* protolytic elimination of H₂ from GeH₄ + (CH₃)₃CNH₂ to form GeH₃NHC(CH₃)₃ in the gas phase: ωB97X-D3(BJ) Ge-H distance (reacting bond in the first reactant) 1.53 Å, Ge-H Mayer bond order (reacting bond in the first reactant) 0.96, Hirshfeld charge on the Ge in the first reactant 0.24 e, H-N distance (reacting bond in the second reactant) 1.02 Å, H-N Mayer bond order (reacting bond in the second reactant) 0.99
* transition state in the aqueous oxidation of the Ge-H bond of GeH2(GeH3)-H (a cluster model of germanium) by ClO⁻, 3 further explicit waters, etchant at 1 mol/L, one-step oxidation; at this point: Ge-O forms, H-O forms, Ge-H breaks and O-Cl breaks: B3LYP-D4/C-PCM Ge-H distance (bond to the leaving group) 1.656 Å, magnitude of the imaginary frequency 638 cm-1, Ge-O distance (forming bond) 2.915 Å, angle between the forming bond and the bond to the leaving group 8 degrees
* intermediate of the gas-phase oxidative addition Rh(MeCp) + GeH4 → RhH(GeH3)(MeCp), triplet state, old and new bonds both present: ωB97X-D3(BJ) Ge-H distance (bond that the reaction breaks) 1.85 Å, Ge-H Mayer bond order (bond that the reaction breaks) 0.38, Rh-Ge distance (bond that the reaction forms) 2.44 Å, Rh-Ge Mayer bond order (bond that the reaction forms) 0.72, Rh-H distance (bond that the reaction forms) 1.63 Å, Rh-H Mayer bond order (bond that the reaction forms) 0.61